Simulation summary

orthorhombic Nb<sub>2</sub>WMoSe<sub>8</sub> [Imm2, No. 44], +1% biaxial strain in the (010) plane; LDA (remark: doubtful); DOS near E<sub>F</sub> (about ±0.4 eV) 0.395 states/eV per atom
tetragonal ReMoO<sub>6</sub> [P42<sub>1</sub>2, No. 90], -3% biaxial strain in the (100) plane; PBEsol; DOS near E<sub>F</sub> (about ±0.4 eV) 0.150 states/eV per atom; average in-plane normal stress (+ tensile, − compressive) -11.67 GPa
La3BiAl2O9 [P4/mmm]; revPBE (remark: doubtful); DOS near E<sub>F</sub> (about ±0.4 eV) 0.290 states/eV per atom
monoclinic WMoTe<sub>4</sub> [P2<sub>1</sub>/m, No. 11], +2.4% biaxial strain in the (001) plane; LDA; DOS near E<sub>F</sub> (about ±0.4 eV) 0.390 states/eV per atom
monoclinic In<sub>6</sub>Al<sub>2</sub>N<sub>7</sub>As [Cm, No. 8], +3.38% shear strain between [001] and [010]; PBE; DOS near E<sub>F</sub> (about ±0.4 eV) 0.059 states/eV per atom; total energy per atom referenced to zero strain 2.483 meV/atom; τ<sub>shear</sub> 1.479 GPa
Sb4SeS [Pc]; r2SCAN; DOS near E<sub>F</sub> (about ±0.4 eV) 0.451 states/eV per atom
HfZrPd2Al2 [P-62m]; PBEsol; DOS near E<sub>F</sub> (about ±0.4 eV) 0.493 states/eV per atom
trigonal Zr<sub>2</sub>Pt<sub>3</sub>S<sub>2</sub>Se<sub>8</sub> [P-3m1, No. 164], +1.2% uniaxial strain along [11-20]; PBE+D3(BJ); DOS near E<sub>F</sub> (about ±0.4 eV) 0.194 states/eV per atom; total energy per atom referenced to zero strain 1.124 meV/atom; uniaxial normal stress (compression negative) 1.415 GPa
cubic CsW<sub>2</sub>N<sub>6</sub> [Fd-3m, No. 227], at 5 GPa; PBE; DOS near E<sub>F</sub> (about ±0.4 eV) 0.973 states/eV per atom
Ir2CoAl3 [C2/m], +2.4% uniaxial strain along [010], other dimensions held; PBEsol (remark: doubtful); DOS near E<sub>F</sub> (about ±0.4 eV) 0.347 states/eV per atom; spin polarization near E<sub>F</sub> 11.75 %
cubic LaFe<sub>4</sub>P<sub>12</sub> [Im-3, No. 204]; PBE (remark: doubtful); DOS near E<sub>F</sub> (about ±0.4 eV) 0.292 states/eV per atom
Li2PdO2 [C2/c]; PBE; DOS near E<sub>F</sub> (about ±0.4 eV) 0.504 states/eV per atom; configurational energy (Immm ordering taken as zero) 299.0 meV/atom
Hf3CN2 [C2/m], C2/m order with 44% unlike pairs; r2SCAN; DOS near E<sub>F</sub> (about ±0.4 eV) 0.234 states/eV per atom
Ta4NbCr3C4 [Pm]; PBEsol; DOS near E<sub>F</sub> (about ±0.4 eV) 0.550 states/eV per atom
NbWMo2Se8 [Pmm2], +1.6% biaxial strain in the (010) plane, other dimensions held; PBE+D3(BJ) (remark: doubtful); DOS near E<sub>F</sub> (about ±0.4 eV) 0.257 states/eV per atom
hexagonal Ti<sub>3</sub>B<sub>2</sub>Si [P6<sub>3</sub>/mmc, No. 194], -1.6% biaxial strain in the (0001) plane; PBE; DOS near E<sub>F</sub> (about ±0.4 eV) 0.558 states/eV per atom; total energy per atom referenced to zero strain 5.980 meV/atom; average in-plane normal stress (+ tensile, − compressive) -4.110 GPa
trigonal Mo<sub>7</sub>CrN<sub>8</sub> [P3m1, No. 156]; BLYP (remark: doubtful: the average over energy may be far from the value at the Fermi level itself, and can even change the other way); DOS near E<sub>F</sub> (about ±0.4 eV) 0.457 states/eV per atom
Ti<sub>3</sub>AlC<sub>2</sub> MAX phase, +2% uniaxial strain along [11-20]; PBE; DOS near E<sub>F</sub> (about ±0.4 eV) 0.325 states/eV per atom; total energy per atom referenced to zero strain 4.928 meV/atom; uniaxial normal stress (compression negative) 6.160 GPa
orthorhombic CrFeNi<sub>2</sub> [Pmmm, No. 47], +1.6% biaxial strain in the (001) plane, other dimensions held; PBE; DOS near E<sub>F</sub> (about ±0.4 eV) 1.067 states/eV per atom; largest local spin magnetic moment μ<sub>spin</sub> 2.600 Bohr magnetons; total energy per atom referenced to zero strain 7.205 meV/atom; average in-plane normal stress (+ tensile, − compressive) 6.634 GPa
hexagonal Nb<sub>2</sub>MoN<sub>3</sub> [P-6m2, No. 187], -1.5% uniaxial strain along [1-100]; PBEsol; DOS near E<sub>F</sub> (about ±0.4 eV) 0.355 states/eV per atom; total energy per atom referenced to zero strain 3.728 meV/atom; uniaxial normal stress (compression negative) -7.663 GPa
tetragonal Ti<sub>3</sub>Ta<sub>3</sub>C<sub>4</sub>N<sub>2</sub> [P4mm, No. 99], +2.4% shear strain between [110] and [001]; PBEsol; DOS near E<sub>F</sub> (about ±0.4 eV) 0.358 states/eV per atom
orthorhombic W<sub>3</sub>SnS<sub>8</sub> [Imm2, No. 44]; optB86b-vdW; DOS near E<sub>F</sub> (about ±0.4 eV) 0.198 states/eV per atom
trigonal SrLa<sub>2</sub>Sn<sub>3</sub>O<sub>9</sub> [P-3m1, No. 164], at 5 GPa; PBEsol; DOS near E<sub>F</sub> (about ±0.4 eV) 0.449 states/eV per atom
MgZn2-type YRe<sub>2</sub>; r2SCAN; DOS near E<sub>F</sub> (about ±0.4 eV) 0.681 states/eV per atom